Calculated properties

r2SCAN predicts that He trapped at a vacancy of Au in AuAl2 in Fm-3m (He next to 8 Al and 5 Au) has a ħω_min of the three He normal modes (frozen host) of 59 meV, a He LVM energy (middle of 3 modes, fixed host) of 63 meV and a highest vibrational mode energy ħω of He (host atoms fixed) of 63 meV.